* TiC [Fm-3m], Fe migration by the vacancy mechanism, on C's site, paired with a vacancy of C: PBEsol on r2SCAN geometries (remark: not checked against measurements; a lower path may be missing; activation energies built on it missed their lab check) barrier to long-range 3D migration 1.90 eV, E_saddle,max (solute hops) − E_min (solute–vacancy pair) 1.90 eV
* hydrogen-terminated germanium (110) with one Ge-H bond per top-layer atom, etch step (*Ge)(*GeH)2Ge(CH3) + H2O(g) → (*Ge)(*GeH)Ge(CH3)(OH) + *GeH2 (H2O breaking the Ge-Ge chain bond), 1.36 nm² cell: r2SCAN+rVV10 (remark: the saddle covers only part of the step) barrier ZPE correction (referenced to the adsorbed initial state) -0.06 eV, ZPE(TS) − ZPE(separated reactants) -0.03 eV
* F_i in a-In-Zn-O (In:Zn = 2:1), at a site where it rests at charge -1 as a fluoride ion, with F bonded to Zn at 2.07 Å, In at 2.18 Å, In at 2.47 Å, Fermi level at the conduction band minimum, against ½F2: r2SCAN (remark: a learned potential made the glass; not checked against measurements; one site in one model) formation energy in charge state -1 -2.87 eV
* CuAu-ordered GaAlAs2, vanadium substitutional on Al, an ordered alloy: HSE06 (remark: less sure for a partly filled d or f shell; this method missed its lab check) ε(0/-) − Ev 1.44 eV, Ec − ε(0/-) 0.41 eV
* clean InAs(001)-β2(2×4), reaction AsH3(g) → AsH2* + H* (dissociative adsorption; AsH2 goes to the In atom and H to the As atom) at a threefold atom at the trench's edge and the dimer atom that it bears (bare In and bare As), 2.96 nm² cell: r2SCAN+rVV10 (remark: not checked against measurements) E_ads of the unreacted molecule (negative = bound) -0.57 eV, energy change on going from the separated reactants to the product -0.85 eV
* the reaction Ni(acac)2(g) + 2 SiH4(g) → NiSi2(s) + 2 CH2CCHCCH(g) + 3 H2(g) + 4 H2O(g), acac: acetylacetonate: RPBE//rev-vdW-DF2 (remark: this method missed its lab check, putting depositions too far uphill) reaction energy without zero-point or thermal corrections 5.48 eV, ΔrG at 200 °C, pi = 1 bar for every gas 0.67 eV, ΔrG at 300 °C, pi = 1 bar for every gas -0.26 eV, ΔrG at 400 °C, pi = 1 bar for every gas -1.19 eV
* polar orthorhombic (Pca21) HfO2 with Sc on 12.5% of the cation sites and compensating vacancies on 3.12% of the O sites, clamped to the polar phase's (001) plane at +2% biaxial strain, in its own lowest orientation, one quasi-random Hf28Sc4O62 cell: r2SCAN+rVV10 (remark: not checked against measurements) smallest of the three pseudocubic lattice parameters 4.969 Å, intermediate-length cell edge in the pseudocubic setting 5.130 Å, longest pseudocubic lattice constant 5.309 Å
* monoclinic HfO2 [P21/c], Ba on Hf's site next to W on Hf's site, charge 0: r2SCAN (remark: such values missed their lab check) initial-state O 1s core-level shift ΔEB with respect to the perfect crystal for the atom at 1.3 Å from the defect centre 0.69 eV, initial-state O 1s core-level shift ΔEB with respect to the perfect crystal for the atom at 1.5 Å from the defect centre 0.96 eV, initial-state O 1s core-level shift ΔEB with respect to the perfect crystal for the atom at 2.4 Å from the defect centre 1.15 eV, initial-state O 1s core-level shift ΔEB with respect to the perfect crystal for the atom at 2.6 Å from the defect centre 0.05 eV, initial-state O 1s core-level shift ΔEB with respect to the perfect crystal for the atom at 2.9 Å from the defect centre -0.75 eV, initial-state O 1s core-level shift ΔEB with respect to the perfect crystal for the atom at 3.0 Å from the defect centre -0.31 eV
* α-cristobalite SiO2(101) with 4.9 single silanols per nm², band of the O-H stretch of hydrogen-bonded OH bonded to Si (the lower in wavenumber of 2 such; one mode per cell) at the reacting site after the step Hf-O-H* + ZnEt2 → Hf-O-ZnEt* + C2H6 (earlier: HfCl4 binds at O-H and loses Cl as HCl, then H2O replaces the grafted group's Cl with OH, releasing HCl (three times)), 1.6 nm² cell: PBEsol (remark: such values missed their lab check in r2SCAN+rVV10; another conformer than in r2SCAN+rVV10; the product may have lower forms) harmonic frequency 2789 cm⁻¹
* bare Rh(111), ordered monolayer of the phosphonic acid C11H26NO3P (R-PO(OH)2 → RPO3H* + ½ H2, R = 11-aminoundecyl), 4.6 molecules per nm², 2 per cell: optB88-vdW on rev-vdW-DF2 geometries (remark: not checked against measurements) ΔE_rxn per molecule (vs uncoated surface + gas, negative if favourable) -2.95 eV
* (0001) face of wurtzite-structure ZnO after hydroxylation, carrying 5.6 OH bridges per nm², surface Zn atom (bonded to 4 O; 1.3 Å below the adsorbate-free surface's top heavy atom; one of 3 alike) beside reacted ZnEt2 (split into C2H5Zn (on O) and C2H5 (on Zn)), coverage 0.92 per nm²: r2SCAN ΔSCF on r2SCAN+rVV10 geometries (remark: its lab check passed, but had no case like this; the slab has an unscreened polarization field; other products may be lower) final-state relaxation term in BE(Zn 2p3/2) − BE(substrate Zn 2p3/2) 0.21 eV
* bixbyite In2O3 [No. 206], Mg–Mg defect pair (Mg_In–Mg_In), charge -1, spin 1/2, on the In site with 6 O at a mean 2.18 Å and the In site with 6 O at a mean 2.19 Å, about C1 symmetry, nucleus: Mg with 6 O at 2.10 to 2.18 Å, part of the defect, 2.1 Å from the atom with the most spin: r2SCAN on HSE06 geometries (remark: this charge is never the stable one; the isotropic part lacks core polarization) isotropic part of the ²⁵Mg hyperfine tensor 3.32 MHz, axial component b of the ²⁵Mg hyperfine tensor (A∥ = A_iso + 2b) -0.18 MHz
* amorphous Ga-Zn mixed oxide with a molar Ga-to-Zn ratio of 5:1, O atom (bonded to 2 Ga and 1 Zn; 3.64 Å from the defect) at an O vacancy (charge +2; the missing O was bonded to 3 Ga; nearest metals Ga at 1.6 Å, Ga at 2.2 Å, Ga at 2.6 Å, Ga at 3.3 Å and Ga at 3.4 Å): r2SCAN (remark: such values missed their lab check; a learned potential made the glass; includes a lasting rearrangement of the glass) ¹⁷O C_Q 5.02 MHz, asymmetry parameter of the nuclear quadrupole interaction 0.46
* α-Al2O3 [No. 167], H–Hf defect pair (H_i–Hf_Al), charge -2: r2SCAN (remark: the vacancy's electrons may be shared out unevenly) Bader charge of one O atom 4.9 Å from the defect center -1.66 e
* thermal-mode ALD of CoSi2, step 1 CoCl2, step 2 SiH3CH3, on the CoSi2(110) growth surface with both Co and Si in the terminating layer, doses: 10 Pa for 2 s then 100 Pa for 10 s, with 5 s purges: a mean-field microkinetic model on optB88-vdW//rev-vdW-DF2 (worse than guessing on published processes) (remark: this model missed its lab check; growth may be false or begin too cold, as the functionals may put it too far downhill; growth from the precursor alone may be false; some by-products' volatility is assumed; saturation is unsure, as dense layers rebuild the surface; self-limited growth, off the film's composition, with solid C favoured; the amount may depend on the film's assumed reach) net Co loading per cycle at T = 400 °C 27 atoms/nm², net Si loading per cycle at T = 400 °C 31 atoms/nm²
* galena (PbS), Ni interstitial: r2SCAN+rVV10 d_min(Ni–S), q = +2 2.31 Å, d_min(Ni–S), q = +1 2.19 Å
* gaseous GeMe2(NH2), name: amidodimethylgermanium: binary-encounter-Bethe (BEB) theory on G0W0 levels//ωB97X-D3(BJ) (remark: not checked against measurements) total EI cross section (50 eV) 13.0 Å², total EI cross section (70 eV) 13.4 Å², total EI cross section (100 eV) 12.8 Å², total EI cross section (200 eV) 9.81 Å², total EI cross section (500 eV) 5.62 Å², total EI cross section (1000 eV) 3.37 Å²
* Al8SbAs7 [F-43m], interstitial N, an ordered alloy: HSE06 (remark: a lower state may be missing; this method missed its lab check on levels) zero-phonon transition energy for hole capture by the q = -1 defect 1.17 eV, Franck–Condon shift for hole capture at charge -1 0.42 eV, average phonon energy for hole capture in charge state -1 38 meV, Huang–Rhys factor S (lower bound, hole capture, q = -1) 11.2, ΔEb (classical, nonradiative hole capture, q = -1) 0.33 eV, emission peak energy for radiative hole capture in charge state -1 0.75 eV
* amorphous In-Zn mixed oxide with a molar In-to-Zn ratio of 5:1, O atom (bonded to 3 In and 1 Zn at 1.99 to 2.29 Å), defect-free, quenched sample 4: r2SCAN (remark: such values missed their lab check; a learned potential made the glass; the sign means little, as η is near 1) ¹⁷O C_Q 2.43 MHz, asymmetry parameter of the nuclear quadrupole interaction 0.93
* O at the Σ5 (310)[001] symmetric tilt grain boundary in fcc Al, interstitial, 0.99 solute atoms per nm²: LAK + Landauer transport (remark: the same calculation in r2SCAN missed its lab check on pure metals' clean boundaries; may not be converged) change in specific resistance relative to the clean grain boundary 0.064 fΩ m², specific resistance 0.414 fΩ m², average probability of electron reflection 36.9 %, ballistic Landauer conductance per unit area 0.8899 ×10¹⁵ S/m²
* amorphous Ga-Zn mixed oxide with a molar Ga-to-Zn ratio of 2:1, H atom (neighbours Zn at 1.72 Å (which has 3 O), Zn at 1.73 Å (3 O); nearest O at 2.65 and 2.85 Å) at interstitial H (charge -1; as H on metal; nearest metals Zn at 1.7 Å, Zn at 1.7 Å, Ga at 2.5 Å, Ga at 3.1 Å and Ga at 3.3 Å): HSE06 on r2SCAN geometries (remark: such values missed their lab check, which had only other elements; a learned potential made the glass; usually not the lowest form at this charge; includes a lasting rearrangement of the glass) ²H NMR quadrupolar coupling parameter C_Q 0.053 MHz, asymmetry parameter of the nuclear quadrupole interaction 0.57
* the reaction Ru(C6H6)(chd)* + O* → Ru(cyclo[CCHCHCHCHCH])(chd)* + OH* on Ru(0001) precovered with 7.5 O per nm², 1.59 nm² cell, chd: 1,3-cyclohexadiene: rev-vdW-DF2 (remark: a lower path, on which other bonds change too, may exist) length of the breaking C-H bond in the transition state 1.40 Å, transition-state H–O distance for the bond being formed 1.29 Å, ν‡ (magnitude of the imaginary frequency, fixed slab) 1445 cm⁻¹, Bader charge on the adsorbate in the transition state (net) -0.37 e, ΔE_ZPE‡ for the forward reaction -0.12 eV
* amorphous In-Ga oxide (In:Ga = 2:1), O atom (bonded to 2 In and 2 Ga; 2.65 Å from the defect) at interstitial H (charge -1; as H on metal; nearest metals In at 1.8 Å, Ga at 2.5 Å, Ga at 2.8 Å, Ga at 2.9 Å and Ga at 3.0 Å): LAK on r2SCAN geometries (remark: such values missed their lab check; a learned potential made the glass; usually not the lowest form at this charge; includes a lasting rearrangement of the glass) ¹⁷O C_Q -3.66 MHz
* zinc-blende GaP, O–O defect pair (O_P–O_P), charge -2, C1 symmetry, atom: the defect's O with the longer distance to its nearest Ga, with 3 Ga as neighbours: r2SCAN (remark: the cell may be too small) Einstein frequency along the stiffest axis (all other atoms fixed) 476 cm⁻¹, Einstein wavenumber along the intermediate principal axis (all other atoms fixed) 430 cm⁻¹, Einstein wavenumber along the softest principal axis (all other atoms fixed) 256 cm⁻¹